* amorphous InGaZnO4 (a-InGaZnO4), O atom (bonded to 1 In, 1 Ga and 1 Zn; to 2 In, 1 Ga and 1 Zn without the defect; 3.05 Å from the defect) at interstitial H (charge -1; as a hydroxyl; nearest metals Zn at 2.3 Å, Zn at 2.5 Å, Zn at 2.6 Å, In at 2.7 Å and Ga at 3.3 Å): r2SCAN meta-GGA (remark: not checked against measurements; a learned potential made the glass; it may ionize in a larger cell; metals trap two of the electrons, and in HSE06 such forms are almost never as stable as charge +1; without the cell's charged background, about 0.2 eV higher per unit of positive charge; with the core hole its sign may differ) O 1s XPS binding energy shift (initial-state approximation) referenced to the mean of all O sites in the defect-free film -0.46 eV, initial-state O 1s core-level binding energy shift relative to the same atom in the defect-free structure -0.76 eV